Calculated properties

With RPBE//r²SCAN+rVV10, we obtain for the reaction SiH3Cl(g) → SiH3* + Cl* (dissociative adsorption) at two neighbouring atoms of a step's edge (bare Si and bare Si) on otherwise hydrogen-terminated Si(001) 2x1 surface with non-rebonded SB-type steps (4.73 nm² simulation cell) (remark: not checked against measurements) an adsorption energy before reaction (negative if bound) of 0.24 eV and a ΔE$_{rxn}$ from the separated reactants to the product of -1.51 eV.
Calculations on the reaction O-SiH2I* + H2O → O-SiH2(OH)* + HI (co-reactant's ligand exchange; following O-H* + SiH2I2 → O-SiH2I* + HI; the grafted Si is bonded to one O of the surface) on α-cristobalite SiO2(101) with 4.9 single silanols per nm² (1.63 nm² cell) with ωB97M-V//r²SCAN+rVV10 (remark: not checked against measurements) yield an adsorption energy before reaction (negative if bound) of -0.68 eV, an E(separated products) − E(separated reactants) of -0.45 eV, an E(adsorbed products) − E(separated reactants), before desorption of -0.72 eV and a ΔE$_{des}$ of the gaseous product of 0.27 eV.